First-principles data

| crystal | symmetry | system | theory | remark | highest Γ-point phonon frequency [1/cm] |
|---|---|---|---|---|---|
| B2 CuSc | - | - | PET-OMAD-S (machine-learned potential) | without LO-TO splitting | 195 |
| Ga3Cu2La | P6/mmm | (10-10) plane strained biaxially by +1.6%, remaining dimensions unchanged | r2SCAN | without LO-TO splitting | 231 |
| AgBS2 | I-42d | - | PET-OMat-S+D3(BJ) (machine-learned potential) | without LO-TO splitting | 651 |
| Sc2Tl2SSe3 | P3m1 | - | PET-OMAD-S (machine-learned potential) | without LO-TO splitting | 306 |
| CoKO2 | P4/nmm | - | MACE-MPA-0+D3(BJ) (machine-learned potential) | not the ground state; without LO-TO splitting | 709 |
| In4ScLa | P6/mmm | - | SevenNet-0 (machine-learned potential) | without LO-TO splitting | 131 |
| In2Pb2O5 | P4/mmm | - | r2SCAN | without LO-TO splitting | 711 |
| anti-CdI2-type dititanium oxide | - | uniaxial strain ε = +1% along [1-100] | r2SCAN | without LO-TO splitting | 495 |
| SbAsN6 | R3 | - | PET-OMAD-S (machine-learned potential) | without LO-TO splitting | 917 |
| Hg4SSe2Te | P2/m | - | r2SCAN | without LO-TO splitting | 170 |
| CdLi2GeSe2Te2 | Fmm2 | (010) plane strained biaxially by +2%, remaining dimensions unchanged | PET-OMat-S+D3(BJ) (machine-learned potential) | without LO-TO splitting | 376 |
| Au3Pt2 | R-3m | (0001) plane strained biaxially by +2%, remaining dimensions unchanged | EAM (force field) | without LO-TO splitting | 147 |